1. the aqueous cleavage of the Hf-O bond of Hf(OH)3-OZr(OH)3 (a cluster model of doped or mixed HfO2) by F⁻, 3 further explicit waters, etchant at 1 mol/L, a path on which the metal first binds the new group: LC-ωPBE-D3(BJ)/SMD//B3LYP-D4 (remark: this method missed its lab check; the metal has fewer neighbors than in many solids, so may react far more easily than its film; the metal may hold too few waters; ωB97M-V's barriers on metals are below measured ones; forms with a further bridge, which can be much lower, were left out) log₁₀(k_TST/s⁻¹) per bond (25 °C, [etchant] = 1 M) 2.7
2. Pnma NiSi(010) ∥ bilayer graphene coincidence interface with As on an Si site, energetically most stable site, solute density 1 per 1.13 nm², commensurate at 4:21 surface cells, rotated through 12.6°, graphene lattice strained by 2.4% and 1%: r2SCAN+rVV10 (remark: an idealized interface, with no sites tried inside the graphene) shortest As-Ni distance from the solute 2.33 Å, shortest As-Si distance from the solute 2.79 Å, q_Bader of the As solute -0.15 e, Voronoi volume V_V of solute As 19.9 Å3